[r2SCAN meta-GGA] ZnInGaO4 (space group R3m): ΔEf = -1.88 eV/atom
[r2SCAN meta-GGA] Ga₂Pd₂Sm (space group I4/mmm): ΔEf = -0.83 eV/atom
[r2SCAN+rVV10] Ba2BiTaO6 (space group C2/m): ΔEf = -2.84 eV/atom
[r2SCAN meta-GGA] IrRu₃O₈ (space group Immm): ΔEf = -1.14 eV/atom
[r2SCAN+rVV10] WMnMg₂O₆ (space group R3): ΔEf = -2.60 eV/atom
[r2SCAN meta-GGA] SrB4Se7 (space group Pmn21): ΔEf = -0.53 eV/atom
[HSE06+D3] CdCuAgGeSe₄ (space group I4̄): ΔEf = -0.38 eV/atom
[r2SCAN+rVV10] Bi₂La₃Se (space group P3̄m1): ΔEf = -1.61 eV/atom
[r2SCANh] AlIn₂N₃ (space group Cmc2₁): ΔEf = -0.61 eV/atom
[r2SCAN meta-GGA] anti-K2NiF4-type Sr₄P₂O: ΔEf = -1.78 eV/atom
[r2SCAN+U] FeMnLaCaO₆ (space group Pc): ΔEf = -2.72 eV/atom
[r2SCAN meta-GGA] ilmenite-type MnZnO₃: ΔEf = -1.89 eV/atom